DFT results

A (001)-oriented slab of Bi4Pt2Rh (film thickness ~12 Å, plane indexed on the ordered lattice, As replacing the outermost Bi atoms) was studied in r2SCAN, where its electronic DOS in a window of about ±0.2 eV centered on the Fermi energy equals 0.510 states/eV per atom.
Within HSE06, a (11-20)-oriented surface of rhombohedral InRh2Ba (R-3m) (11.5 Å slab) is found to have an electronic DOS in a window of about ±0.2 eV centered on the Fermi energy of 0.379 states/eV per atom.
tetragonal NiCrSrP2 (I-4m2) was studied in LDA, where its electronic DOS in a window of about ±0.2 eV centered on the Fermi energy equals 0.610 states/eV per atom.
Within HISS, a (100)-oriented surface of tetragonal BiTi2 (I4/mmm) (8.1 Å slab) is found to have an electronic DOS in a window of about ±0.2 eV centered on the Fermi energy of 0.831 states/eV per atom.
A (110)-oriented surface of tetragonal InAu5Ca4 (P4/mmm) (5.0 Å slab) was studied in PBEsol (remark: doubtful), where its electronic DOS in a window of about ±0.2 eV centered on the Fermi energy equals 0.510 states/eV per atom.
Within HSE06, a (11-20)-oriented surface of rhombohedral Hf2MgC (R3m) (4.9 Å slab) is found to have an electronic DOS in a window of about ±0.2 eV centered on the Fermi energy of 0.781 states/eV per atom.
The (11-20) surface of LaPdSi (P63/mmc) (4.2 Å film) was studied in HSE12s, where its electronic DOS in a window of about ±0.2 eV centered on the Fermi energy equals 0.815 states/eV per atom.
A (11-20)-oriented surface of hexagonal ZnCuLa2Si2 (P-6m2) (8.3 Å slab) was studied in optPBE-vdW, where its electronic DOS in a window of about ±0.2 eV centered on the Fermi energy equals 0.748 states/eV per atom.
A (11-20)-oriented surface of rhombohedral Co2Fe2Mn3 (R3m) (4.8 Å slab) was studied in HSE06, where its electronic DOS in a window of about ±0.2 eV centered on the Fermi energy equals 0.174 states/eV per atom, its spin polarisation in the vicinity of the Fermi level equals 32.38 % and its largest single-site spin moment (m_max) equals 4.029 Bohr magnetons.
Within PBEsol+SOC, a (11-20)-oriented surface of trigonal Ni2Co3Rh (P3m1) (3.8 Å slab) is found to have an electronic DOS in a window of about ±0.2 eV centered on the Fermi energy of 1.504 states/eV per atom, a largest single-site spin moment (m_max) of 1.945 Bohr magnetons and a maximum magnitude of the site-projected orbital moment of 0.094 Bohr magnetons.
Within PBEsol, a (010)-oriented surface of orthorhombic Hf6CN5 (Cmmm) (13.6 Å slab) is found to have an electronic DOS in a window of about ±0.2 eV centered on the Fermi energy of 0.261 states/eV per atom.
Within r2SCAN, the (10-10) surface of NbMo2 (P-3m1) (7.8 Å film) is found to have an electronic DOS in a window of about ±0.2 eV centered on the Fermi energy of 0.814 states/eV per atom.
Within r2SCAN, a (11-20)-oriented surface of hexagonal CuNiSr2P2 (P-6m2) (9.9 Å slab) is found to have an electronic DOS in a window of about ±0.2 eV centered on the Fermi energy of 0.461 states/eV per atom.
Within optB88-vdW, a (11-20)-oriented slab of Pd2AsTe (roughly 8 Å in thickness, outermost Te sites occupied by S) (remark: doubtful) is found to have an electronic DOS in a window of about ±0.2 eV centered on the Fermi energy of 0.462 states/eV per atom.
Within PBEsol, the (100) surface of Ti5Ge (Cmmm) (5.8 Å film) is found to have an electronic DOS in a window of about ±0.2 eV centered on the Fermi energy of 1.294 states/eV per atom.
Within HISS, tetragonal Pd2GeSi (P4mm) is found to have an electronic DOS in a window of about ±0.2 eV centered on the Fermi energy of 0.202 states/eV per atom and a mean Fermi velocity ⟨v_F⟩ of 9.138 10⁵ m/s.
A (110)-oriented surface of tetragonal CrTi2Zr2N5 (I4/mmm) (6.6 Å slab) was studied in r2SCAN+rVV10, where its electronic DOS in a window of about ±0.2 eV centered on the Fermi energy equals 0.308 states/eV per atom, its spin polarisation in the vicinity of the Fermi level equals 5.75 % and its largest single-site spin moment (m_max) equals 3.082 Bohr magnetons.
Within HSE06, a (001)-oriented surface of orthorhombic Rh2B (Pnnm) (4.7 Å slab) is found to have an electronic DOS in a window of about ±0.2 eV centered on the Fermi energy of 0.803 states/eV per atom.
Within WC, a (001)-oriented surface of tetragonal Au4Sc (I4/m) (8.1 Å slab) is found to have an electronic DOS in a window of about ±0.2 eV centered on the Fermi energy of 0.540 states/eV per atom.
rhombohedral Ga2Zn2SrBa2 (R-3m) was studied in HSE06, where its electronic DOS in a window of about ±0.2 eV centered on the Fermi energy equals 0.598 states/eV per atom.
half-Heusler RuHfSb was studied in HSE06, where its electronic DOS in a window of about ±0.2 eV centered on the Fermi energy equals 0.946 states/eV per atom and its mean Fermi velocity ⟨v_F⟩ equals 3.758 10⁵ m/s.
Within HSE12, a (110)-oriented surface of orthorhombic SnRh2 (Pnma) (10.0 Å slab) is found to have an electronic DOS in a window of about ±0.2 eV centered on the Fermi energy of 0.377 states/eV per atom.
A (010)-oriented surface of triclinic Pt3La3Ge (P-1) (10.9 Å slab) was studied in EV93, where its electronic DOS in a window of about ±0.2 eV centered on the Fermi energy equals 0.800 states/eV per atom.
The (11-20) surface of CaCu2Si (R-3m) (8.1 Å film) was studied in MS0, where its electronic DOS in a window of about ±0.2 eV centered on the Fermi energy equals 0.364 states/eV per atom.
Within HISS, a (100)-oriented surface of tetragonal Al4Ti2Y (I4/mmm) (10.3 Å slab) is found to have an electronic DOS in a window of about ±0.2 eV centered on the Fermi energy of 0.683 states/eV per atom.
A (10-10)-oriented slab of Ag6LaBa2 (~7 Å slab cut parallel to the {11-20} planes of the hexagonal parent structure) was studied in HISS (remark: doubtful), where its electronic DOS in a window of about ±0.2 eV centered on the Fermi energy equals 0.597 states/eV per atom.
A (100) film of SrPdAl3 (about 13 Å thick) was studied in WC (remark: doubtful), where its electronic DOS in a window of about ±0.2 eV centered on the Fermi energy equals 0.519 states/eV per atom.
A (100)-oriented surface of tetragonal NiLaGeN (P4/nmm) (5.7 Å slab) was studied in LDA, where its electronic DOS in a window of about ±0.2 eV centered on the Fermi energy equals 0.480 states/eV per atom.
Within PBEsol, a (100)-oriented surface of tetragonal BiTb2O2 (I4/mmm) (7.7 Å slab) is found to have an electronic DOS in a window of about ±0.2 eV centered on the Fermi energy of 2.791 states/eV per atom, a spin polarisation in the vicinity of the Fermi level of -93.70 % and a largest single-site spin moment (m_max) of 5.791 Bohr magnetons.
Within r2SCAN+D3(BJ)+SOC, tetragonal VTiAs (P4/nmm) is found to have an electronic DOS in a window of about ±0.2 eV centered on the Fermi energy of 0.727 states/eV per atom.
Within LDA, a (10-10)-oriented slab of Zn6Zr2Sc (~13 Å slab cut parallel to the {11-20} planes of the hexagonal parent structure) is found to have an electronic DOS in a window of about ±0.2 eV centered on the Fermi energy of 0.996 states/eV per atom.
Within rev-vdW-DF2, the (0001) surface of Pt7Ag2 (P-31m) (13.8 Å film) is found to have an electronic DOS in a window of about ±0.2 eV centered on the Fermi energy of 1.267 states/eV per atom.